We ran r2SCAN on Mn2Ga3 in P4/m and found that its largest atom-resolved magnetic moment is 3.42 μ_B, its μ$_{0M}$ is 0.00 T, its abs((N_↑ − N_↓)/(N_↑ + N_↓)) at E$_{F}$ is 0.0 % and its energy gain of the FM state over the most stable alternative spin configuration is -84 meV per magnetic atom.

We ran r2SCAN+D4 on LaAc3Te6 in R-3c and found that its D$_{calc}$ is 7.18 g cm⁻³.

When FeF2 in Pbca is calculated with a study of an altermagnet's splitting in HSE06 (with r2SCAN+U's k-mesh correction) (remark: from a coarse k-mesh), the mean AM spin splitting at the HSE06 level is 0.004 eV.

We ran r2SCAN on PdPtSe$_{2}$ in P4$_{2}$/m, No. 84 and found that its heat of formation is -0.38 eV atom⁻¹.

When Li$_{2}$CrVO$_{4}$ in P4$_{1}$22, No. 91 is calculated with r2SCAN, the average volume per atom is 8.7 Å^3/atom.

When Ba$_{2}$Fe$_{2}$O$_{5}$ in I$\bar{4}$2m, No. 121 (element: Fe) is calculated with r2SCAN+U+V (U and V by linear response), the energy gap at the r²SCAN+U+V level is 2.24 eV.

We ran r2SCAN+U on Cs$_{2}$KMnF$_{6}$ in I4/mmm, No. 139 and found that its computed band gap is 1.74 eV.

When Ba$_{2}$OS in R$\bar{3}$m, No. 166 is calculated with r2SCAN+rVV10, the D$_{calc}$ is 5.11 g cm⁻³, the decomposition energy (negative if stable) is 85 meV atom⁻¹ and the atomization energy per atom is 5.15 eV atom⁻¹.

When fluorite CaF$_{2}$ is calculated with PBE, the D$_{calc}$ is 3.10 g cm⁻³, the decomposition energy (negative if stable) is -1278 meV atom⁻¹ and the atomization energy per atom is 5.33 eV atom⁻¹. Measurements on CaF2 (Fm-3m) find a density of 3.2 g/cm³ (fluorite, colorless) and a cohesive energy of 1548 kJ/mol, or 5.348 eV per atom.

When UTaN$_{2}$ in Pnma, No. 62 is calculated with r2SCAN, the modulus of rigidity (G) is 130 GPa and the elastic modulus is 332 GPa.

When Ni3Fe2Te2O12 in C2 is calculated with r2SCAN, the largest atom-resolved magnetic moment is 3.85 μ_B, the μ$_{0M}$ is 0.00 T and the energy gain of the FM state over the most stable alternative spin configuration is -53 meV per magnetic atom.

When ArTl2SiF6 in I4/mmm is calculated with HSE06, the computed band gap is 5.49 eV.